Simulation summary

Calculations on the band of the symmetric C-H stretch of CH2 bonded to C and Zn (one mode per cell) at the reacting site after the step Hf-O-H* + ZnEt2 → Hf-O-ZnEt* + C2H6 (earlier: HfCl4 binds at O-H and loses Cl as HCl, then H2O replaces the grafted group's Cl with OH, releasing HCl (three times)) on α-cristobalite SiO2(101) with 4.9 single silanols per nm² (1.6 nm² cell) with rev-vdW-DF2 (remark: not checked against measurements; the product may have lower forms) yield an infrared intensity per cell for polarization perpendicular to the surface of 6.3 km/mol.